{"formula": "Ru/o-Hf0.5Zr0.5O2/Ru stack in short circuit ((111)-oriented Pca2_1 film, (0001)-oriented metal)", "case": "6 cation planes thick, ordered alloy, hcp Ru strained to fit the film, abrupt single-domain model, polarization counted from cubic fluorite, with Sr in place of all the outermost cations and 1 O removed for each outermost cation at its top interface, polarized away from the top interface, polarity named as it started, at the interface that the polarization points toward", "xc": "r2SCAN+rVV10", "remark": "not checked against measurements; the film didn't stay uniform, so its phase and any polarization are only the starting ones", "areal density of contacts from the film's O to the electrode's Ru [per nm²]": 6.6, "shortest length of contacts from the film's O to the electrode's Ru [Å]": 2.04, "mean length of contacts from the film's O to the electrode's Ru [Å]": 2.08, "areal density of contacts from the film's Zr to the electrode's Ru [per nm²]": 17.7, "shortest length of contacts from the film's Zr to the electrode's Ru [Å]": 2.99, "mean length of contacts from the film's Zr to the electrode's Ru [Å]": 3.43}